Compound	Case	Method	Remark	per-cell infrared absorption intensity summed over x and y in the surface plane [km/mol]
α-cristobalite SiO₂(101) with a single-silanol density of 4.9 nm⁻²	band of the antisymmetric C-H stretch of CH2 bonded to C and O (3 modes per cell) at the reacting site after the step O-H* + Hf(OEt)4 → O-Hf(OEt)3* + EtOH, 1.6 nm² cell	DFT (PBEsol)	not checked against measurements; the product may have lower forms; rough, from few k-points	72